Computed values

Formula  Space group  Method  Remark  Result  measured
LaCu<sub>2</sub>Sb<sub>2</sub>O<sub>4</sub>Te<sub>2</sub>  #139  r²SCAN+rVV10  metallic, and in good metals electrons carry most of the heat  ratio of bulk modulus to shear modulus 1.82; longitudinal speed of sound 3.97 km s⁻¹; transverse wave speed c<sub>T</sub> 2.24 km s⁻¹; mean sound velocity v<sub>m</sub> 2.49 km s⁻¹; Debye temperature θ<sub>D</sub> 282 K; κ<sub>L</sub>,min 0.68 W/(m K)  -
HfTeS  #156  r²SCAN+rVV10  -  Hf 5d partial density of states at the Fermi level per eV per Hf atom 0.071; Te 5s partial density of states at the Fermi level per eV per Te atom 0.001; Te 5p partial density of states at the Fermi level per eV per Te atom 0.013; S 3p partial density of states at the Fermi level per eV per S atom 0.017  -
Ca2InBi2  P63/mmc  r²SCAN+rVV10  -  average volume per atom 31.3 Å3/atom  -
SrBr2·H2O  Pnma  r2SCAN  -  G 13.6 GPa; elastic modulus 35.4 GPa; Poisson's ratio 0.30; ρ<sub>calc</sub> 3.87 g/cm^3; bulk modulus of elasticity 28.8 GPa; universal anisotropy factor A<sub>U</sub> 0.13  -
Ba<sub>2</sub>VSe<sub>5</sub>  #8  r²SCAN+rVV10  -  elastic stiffness C46 1.6 GPa  -
Fe<sub>5</sub>Co<sub>2</sub>  #139  r2SCAN  -  average volume per atom 11.5 Å3/atom  -
Mg6GaO8  Fm-3m  r2SCAN  -  number of electrons in occupied 4s states per Ga atom 0.5; Ga 4s-band center vs. E<sub>F</sub> (occupied states) -5.18 eV; number of electrons in occupied 4p states per Ga atom 0.7; Ga 4p-band center vs. E<sub>F</sub> (occupied states) -3.49 eV; number of electrons in occupied 2p states per O atom 5.3; O 2p-band center vs. E<sub>F</sub> (occupied states) -1.97 eV  -
K<sub>2</sub>EuSiSe<sub>5</sub>  #14  r²SCAN+rVV10  -  calculated smallest direct gap 0.43 eV  band gap 2.0 eV (monoclinic)